Computed values

Compound & Space group & Case & Method & Remark & Result \\
\hline
gas-phase dissociative electron attachment e⁻ + GaH2(NEt2) → GaH2⁻ + NEt2 & - & - & PBE0-D3(BJ)//ωB97X-D3(BJ) & not checked against measurements & 0 K thermochemical limit for the reaction 2.12 eV \\
initially bare AlN(10-10), after adsorbing 6.5 HCl per nm² & - & 0.93 nm² cell & r²SCAN+rVV10 & from a provisional projection & average Al-N back-bond ICOHP before surface modification (bonds that stay intact, surface Al that receives 1 added Cl) -6.41 eV; mean ICOHP of the intact Al–N back bonds after modification, for surface Al bonded to 1 added Cl -5.33 eV \\
H atom transfer from adsorbed SiH$_2$Br to the Si-terminated TaSi$_2$(10$\bar{1}$2) surface, leaving SiHBr* & - & - & rev-vdW-DF2 & not checked against measurements; the surface itself rearranges & surface reaction energy ΔE, each adsorbate in its own cell -0.35 eV \\
orthorhombic Ni$_2$Si & Pnma, no. 62 & (1 0 2) face, outer planes as cut: Si/Ni/Ni/Ni2 at depths of 0.0/0.2/0.7/1.1 Å, axes: 5.0 × 3.7 × 7.0 Å & r²SCAN+rVV10//rev-vdW-DF2 & not checked against measurements & specific surface energy (at mid-range chemical potentials) 2.92 J/m² \\
gaseous BMe(NEt2) & - & name: (diethylamido)(methyl)boron & CCSD(T)//ωB97X-D3(BJ) & not checked against measurements & IE_v 6.82 eV; adiabatic ionization energy 5.45 eV \\
bare RuAl(110) & - & I atom (bonded to 2 Ru of the surface; one of 3 alike) of reacted SiI4 (split into ISi (on Ru) and 3 × I (on Ru)), coverage 1.00 per nm² & r²SCAN on r²SCAN+rVV10 geometries & other products may be lower & Bader charge on I in the ground state -0.28 e; Bader atomic charge q(I) in the core-hole final state, hole charge counted 0.01 e; increase in the adsorbate's Bader electron population with the core hole (an overestimate of the charge transfer) 0.81; spread of initial-state I 3d5/2 binding-energy shifts over like sites (maximum minus minimum) 0.13 eV \\
a-In–Ga–Zn–O with cation ratio In:Ga:Zn = 4:1:1 & - & O atom (bonded to 3 In and 1 Ga; 2.90 Å from the defect) at interstitial H (charge -1; as H on metal; nearest metals In at 1.9 Å, In at 2.2 Å, In at 2.5 Å, In at 2.6 Å and Zn at 3.2 Å) & LAK on r²SCAN geometries & such values missed their lab check; a learned potential made the glass; usually not the lowest form at this charge; includes a lasting rearrangement of the glass & ¹⁷O NMR quadrupolar coupling parameter C_Q -3.04 MHz \\
Σ37 (43-70) twin boundary in WC-type TaN & - & - & r²SCAN & - & largest interstitial site radius, taken to the nearest atomic centre rather than the atom's surface 2.03 angstrom \\
wurtzite GaN & - & Ni replacing Ga (NiGa), net spin moment: 3 μB for charge 0, 2 μB for charge -1 & HSE06 + one-dimensional multiphonon theory & from an extrapolated curve; such values missed their lab check badly, and real capture can be far faster & σ$_n$ (direct multiphonon, 300 K, q = 0) 2.5e-20 cm²; σ$_n$ (direct multiphonon, 150 K, q = 0) 1.7e-20 cm²; σ$_n$ (direct multiphonon, 450 K, q = 0) 5.4e-20 cm²; electron trapping coefficient at 300 K via direct multiphonon emission, trap charge state 0 prior to capture 6.4e-13 cm³/s; E$_σ$ for electron capture near 300 K, initial charge state q = 0 0.04 eV \\
gaseous LiCl & - & name: lithium chloride & PBE0-D3(BJ)//ωB97X-D3(BJ) & this method's mean absolute error is over its lab check's limit & adiabatic electron affinity (AEA) 0.69 eV \\
α-cristobalite SiO$_2$(101) surface with 4.9 single silanol groups per nm² & - & band of the O-H stretch of OH bonded to Si (one mode per cell) at the reacting site after the step O-H* + SiMe3Cl → O-SiMe2Cl* + CH4, 1.6 nm² supercell & GGA-PBEsol & not checked against measurements; the product may have lower forms & IR band intensity per simulation cell (electric field along the surface normal) 9.5 km/mol \\
β-Ga$_2$O$_3$ & - & complex of C replacing O and N replacing O (CO–NO), charge 0, spin 1/2, on the O site with 3 Ga at a mean 1.87 Å and the O site with 3 Ga at a mean 1.87 Å, about Cs symmetry, nucleus: Ga with 4 O at 1.84 to 1.87 Å, 4.75 Å from the atom with the most spin, mean of 2 alike & PBEsol on HSE06 geometries & this charge is never the stable one; the isotropic part lacks core polarization & isotropic hyperfine parameter a(⁶⁹Ga) 18.3 MHz; dipolar hyperfine coupling T(⁶⁹Ga) (A∥ = A$_{iso}$ + 2T) 1.74 MHz \\
amorphous HfO2 with 6.7 OH per nm², carrying the product of O-H* + RuCp2 → O-Ru(C5H5)* + CpH & - & reaction Ru(C5H5)* + H2 → RuH* + CpH, 1.19 nm² surface unit cell & r²SCAN+rVV10 & a structure isn't fully relaxed; one patch of a glass that a learned potential made; the reference surface relaxed to a lower form & r(Ru–H) for the bond formed, product structure 1.55 angstrom \\
Ba-doped tetragonal (P42/nmc) HfO$_2$ with Ba on 3.12% of cation sites and compensating vacancies on 1.56% of O sites & - & Hf$_{31}$BaO$_{63}$ SQS supercell, one configuration, matched to the polar phase's (111) plane at -2% biaxial strain, own lowest-energy orientation & r²SCAN+rVV10 & this method missed its lab check; the tetragonal cell is distorted, and is tetragonal only on average & ε$_r$^S (static, mean) 26.3; static relative permittivity perpendicular to the film plane, strain held fixed, 4-fold axis inclined about 55° to the normal 27.8; smallest principal component of the clamped static dielectric tensor 19.9; middle eigenvalue of the static dielectric tensor at fixed strain 27.7; highest principal component of the static clamped-strain permittivity 31.1 \\
rs-AlN with 8.33 cation% Mg and 8.33 cation% Ti & - & zero external stress, random alloy modelled by one Al$_{40}$Mg$_4$Ti$_4$N$_{48}$ SQS & HSE06 on r²SCAN+rVV10 geometries & not checked against measurements & ΔE$_v$ relative to wurtzite (anion alignment) 0.54 eV; conduction-band offset relative to the wurtzite phase, aligned at the anions -0.25 eV \\
P42/nmc tetragonal ZrO$_2$ containing 12.5% titanium on the metal sites & - & zero external stress, random alloy modelled by one Zr$_{28}$Ti$_4$O$_{64}$ SQS & HSE & not checked against measurements; the tetragonal cell is distorted, and is tetragonal only on average & calculated E$_g$ (counting any defect levels) 4.98 eV \\